Simulation summary

Ca2LuNbO6 (P21/c)
functional: r2SCAN meta-GGA
highest infrared-active longitudinal optical mode frequency: 726 1/cm

BiIn2SbO8 (Cmmm)
functional: r2SCAN meta-GGA
highest infrared-active longitudinal optical mode frequency: 738 1/cm

K2Al2Sb2O7 (P-3m1)
functional: r2SCAN meta-GGA
highest infrared-active longitudinal optical mode frequency: 1021 1/cm

Ni2MnF6 (P-31m)
functional: r²SCAN+U and HSE06
highest infrared-active longitudinal optical mode frequency: 517 1/cm

calcium tantalum oxynitride (CaTaO2N) (Pmc21)
functional: r2SCAN meta-GGA
highest infrared-active longitudinal optical mode frequency: 1009 1/cm

CoFeCrO4 (Imma)
functional: r²SCAN+U and HSE06
highest infrared-active longitudinal optical mode frequency: 721 1/cm

K3Tm(PO4)2 (P21/m)
functional: r2SCAN meta-GGA
highest infrared-active longitudinal optical mode frequency: 1136 1/cm

tribarium tungstate (Ba3WO6) (P21/c)
functional: r2SCAN meta-GGA
highest infrared-active longitudinal optical mode frequency: 666 1/cm

Cu3MgScSe4 (P-43m)
functional: r2SCAN meta-GGA
highest infrared-active longitudinal optical mode frequency: 353 1/cm

Sb2O(SO4)2 (P41212)
functional: r2SCAN meta-GGA
highest infrared-active longitudinal optical mode frequency: 1220 1/cm

strontium metavanadate (SrV2O6) (C2/c)
functional: r2SCAN meta-GGA
highest infrared-active longitudinal optical mode frequency: 1034 1/cm

hexagonal potassium lithium sulfate
functional: r2SCAN meta-GGA
highest infrared-active longitudinal optical mode frequency: 1202 1/cm

strontium magnesium tantalate (Sr3MgTa2O9) (P-3m1)
functional: r2SCAN meta-GGA
remark: has imaginary modes
highest infrared-active longitudinal optical mode frequency: 880 1/cm

Ba2PrRuO6 (C2/m)
functional: r²SCAN and HSE06
highest infrared-active longitudinal optical mode frequency: 706 1/cm

Sc4In2O9 (P-3c1)
functional: r2SCAN meta-GGA
highest infrared-active longitudinal optical mode frequency: 692 1/cm

HoCuS2 (Pnma)
functional: r2SCAN meta-GGA
highest infrared-active longitudinal optical mode frequency: 370 1/cm

lanthanum ytterbium oxide perovskite
functional: r²SCAN and HSE06
highest infrared-active longitudinal optical mode frequency: 612 1/cm

CaCoGe2O6 (C2/c)
functional: r²SCAN+U and HSE06
highest infrared-active longitudinal optical mode frequency: 872 1/cm

BaMoF6 (P-1)
functional: r²SCAN+U and HSE06
highest infrared-active longitudinal optical mode frequency: 638 1/cm

zircon-type dysprosium arsenate
functional: r2SCAN meta-GGA
highest infrared-active longitudinal optical mode frequency: 938 1/cm

6H-Ba3Cr2WO9 (P63/mmc)
functional: r²SCAN+U and PBEsol+U
highest infrared-active longitudinal optical mode frequency: 726 1/cm

Na2Si2S5 (Cmcm)
functional: r2SCAN meta-GGA
highest infrared-active longitudinal optical mode frequency: 619 1/cm

BaSn2O3 (C2)
functional: r2SCAN meta-GGA
highest infrared-active longitudinal optical mode frequency: 695 1/cm

Ba2AlRuO6 (Fm-3m)
functional: r²SCAN and HSE06
highest infrared-active longitudinal optical mode frequency: 675 1/cm